Computed values

formula, case, theory, shortest bond from adsorbate N to surface Ge [Å], largest change in Zr-N bond length on adsorption [Å], largest change in Zr-C bond length on adsorption [Å], largest change in C-N bond length on adsorption [Å]
"ZrCp(NMe2)3 adsorbed on bare Ge(100), with buckled dimers (p(2×2))", "adsorbed as the whole molecule, 0.78 per square nanometre", r2SCAN+rVV10, 2.12, 0.225, -0.066, 0.037